First-principles data

1. AlIn2N3 [Imm2]: r2SCAN B_0 161 GPa
2. CaPN [P2_1/m, monoclinic]: r2SCAN B_0 78 GPa
3. Ca4AsSe2Cl [I4/mmm, tetragonal]: PBEsol B_0 46 GPa
4. GaBAsSb [I2_12_12_1, orthorhombic]: PET-OMat-S+D3(BJ) (machine-learned potential) B_0 80 GPa
5. TaMoRu3Rh3 [P-6m2, hexagonal]: PBEsol B_0 308 GPa
6. Pt8PdAu3 [C2/m, monoclinic]: PBEsol B_0 246 GPa
7. Ca2PtInN [P4/mmm, tetragonal]: PBEsol B_0 69 GPa
8. Sr2AuGe [Amm2, orthorhombic]: PBEsol B_0 41 GPa
9. Pb7SSe5Te [R3m, rhombohedral]: PBEsol B_0 53 GPa
10. Pt2AuCu [P4mm, tetragonal]: PET-OMAD-S (machine-learned potential) B_0 206 GPa
11. HfAuCu [P4/nmm, tetragonal]: HSE06 B_0 147 GPa
12. Ba2AgMg [Amm2]: HSE06 B_0 15 GPa
13. Be2F3I [Cm, monoclinic]: rVV10 B_0 14 GPa
14. SnGe2SiO8 [Cmmm]: PBEsol B_0 229 GPa
15. SnSi7 [Amm2]: r2SCAN B_0 86 GPa
16. CaYPd2 [P4/mmm, tetragonal]: PET-OMat-S (machine-learned potential) B_0 60 GPa
17. NiAu2In [P4/mmm, tetragonal]: PET-OMat-S (machine-learned potential) B_0 126 GPa
18. Al4C2SSe [I-4]: r2SCAN B_0 116 GPa
19. SrAsPN4 [Cc, monoclinic]: PET-MAD-S 1.6 (machine-learned potential) B_0 104 GPa
20. BeMg3Te3S [Cm]: PBEsol B_0 46 GPa
21. ordered Ga0.5Al0.5As [P2_1/m, monoclinic]: PET-OMAD-S (machine-learned potential) B_0 60 GPa
22. CaLa2ZrO6 [R3]: MACE-MPA-0+D3(BJ) (machine-learned potential) B_0 110 GPa
23. Ti2NAs [P6_3/mmc, hexagonal]: HSE06 B_0 203 GPa
24. Ga2Ge2O7 [Fd-3m, cubic]: MACE-MPA-0 (machine-learned potential) B_0 178 GPa